DFT results

| compound | space group | system | theory | result |
|---|---|---|---|---|
| Ba2Se3 | P-1 | (010) surface, 4.9 Å film | HSE | E_vac − E_CBM 1.83 eV |
| In5Ga3Te8 | I4/mmm, tetragonal | neutral interstitial H atom (H_i), 32-atom cell | vdW-DF2 | D(E) averaged from about 0.4 eV below to about 0.4 eV above E_F 0.395 states/eV per atom |
| MgZn2Te3 | Cmc21 | - | HSE | enthalpy of formation -0.75 eV per atom |
| CaSn2Bi2 | R-3m | (10-11) surface, 11.6 Å film | HSE | workfunction 4.30 eV |